At the r2SCAN+rVV10 level, tetrakis(dimethylamido)molybdenum adsorbed on a full inhibitor layer of bis(dimethylamino)dimethylsilane (bound by SiMe2(NMe2)2 → SiC4H12N* + C2H6N*; 1.3 per nm²), less one molecule per cell, on bare W(110) (1.48 nm² cell) (remark: not checked against measurements; the inhibitors move aside, over an unknown barrier) shows a non-dissociative adsorption energy (negative if bound) of -3.29 eV. At the rev-vdW-DF2//r2SCAN+rVV10 level, bis(ethylcyclopentadienyl)ruthenium adsorbed on a full inhibitor layer of 2,2,6,6-tetramethyl-3,5-heptanedione (enol) (bound by Hthd → C11H19O2* + ½ H2; 1.3 per nm²), less one molecule per cell, on bare Cu(111) (1.48 nm² cell) (remark: not checked against measurements; the inhibitors move aside, over an unknown barrier) shows a non-dissociative adsorption energy (negative if bound) of -1.00 eV. According to HSE06-D3(BJ)//r2SCAN+rVV10, bis(ethylcyclopentadienyl)ruthenium adsorbed on a full inhibitor layer of 1,3-diisopropylimidazol-2-ylidene (bound by IiPr + H* → C9H17N2*; 0.7 per nm²) on methyl-functionalized amorphous SiO2 (model of SiOCH) with 2.8 Si-CH3/nm² and 1.4 OH/nm² (1.45 nm² periodic slab model) (remark: not checked against measurements; one patch of a glass that a learned potential made; the slab may have a lower form) has a non-dissociative adsorption energy (negative if bound) of -0.89 eV. At the r2SCAN+rVV10 level, tetrakis(dimethylamido)hafnium adsorbed on a full inhibitor layer of acetylacetone (enol) (bound by Hacac + OH* → C5H7O2* + H2O; 3.6 per nm²) on a-Al2O3 (7.2 OH/nm²) (1.11 nm² periodic slab model) (remark: not checked against measurements; includes a rearrangement of the surface; one patch of a glass that a learned potential made; the slab has a lower form) shows a non-dissociative adsorption energy (negative if bound) of -0.73 eV. At the r2SCAN+rVV10 level, (1-ethyl-1,4-cyclohexadiene)(ethylbenzene)ruthenium adsorbed on a full inhibitor layer of acetic acid (bound by AcOH → C2H3O2* + ½ H2; 7.6 per nm²), less one molecule per cell, on clean (0001) surface of ruthenium (1.57 nm² periodic slab model) (remark: not checked against measurements) shows a non-dissociative adsorption energy (negative if bound) of -0.60 eV. At the r2SCAN+rVV10 level, tricarbonyl(trimethylenemethane)ruthenium adsorbed on a full inhibitor layer of CF3COOH (bound by CF3COOH + NH2* → C2O2F3* + NH3; 3.4 per nm²), less one molecule per cell, on NH2/NH-terminated amorphous Si3N4 (4.3 NH2/nm², 4.3 NH/nm²) (1.16 nm² periodic slab model) (remark: not checked against measurements; one patch of a glass that a learned potential made; the slab has a lower form) shows a non-dissociative adsorption energy (negative if bound) of -0.77 eV. At the optB88-vdW//r2SCAN+rVV10 level, (dimethylamino)trimethylsilane adsorbed on TiN(111), with a full layer of O in the places of the next N, and H on one O in three (0.93 nm² cell) (remark: not checked against measurements) shows a non-dissociative adsorption energy (negative if bound) of -1.33 eV. According to r2SCAN+rVV10, tetrakis(dimethylamido)molybdenum adsorbed on clean (110) surface of molybdenum (1.12 nm² periodic slab model) (remark: the adsorbed molecule has a nearly broken bond) has a non-dissociative adsorption energy (negative if bound) of -4.32 eV. According to rev-vdW-DF2//r2SCAN+rVV10, bis(ethylcyclopentadienyl)ruthenium adsorbed on a full inhibitor layer of (dimethylamino)trimethylsilane (bound by SiMe3(NMe2) + H* → SiC3H9* + C2H7N; 3.0 per nm²) on hydroxylated monoclinic ZrO2(-111), with 4.5 bridging OH per nm² (1.33 nm² cell) (remark: not checked against measurements) has a non-dissociative adsorption energy (negative if bound) of -0.51 eV. At the r2SCAN+rVV10 level, pyridine adsorbed on bare Pt(111) (1.07 nm² cell) (remark: its electronic state is in doubt) shows a non-dissociative adsorption energy (negative if bound) of -2.09 eV.